formula  symmetry  method  min. optical phonon freq. at Γ (imag. as negative) [1/cm]
Sr2GeTe4  No. 11  DFT-PBEsol  -43.98
CrFe3  No. 59  MACE-MPA-0 (machine-learned potential)  85.39
MgAg2SiTe4  No. 121  N12  36.14
CsInTlBi  No. 160  MACE-MPA-0 (machine-learned potential)  37.46
HfRh5  No. 65  PET-OMAD-S (machine-learned potential)  119.1
Ba5Mg  P4/mmm  DFT-PBEsol  29.32
Au3PS4  No. 121  DFT-PBEsol  -36.63
TaNi5  No. 189  EAM (force field)  131.7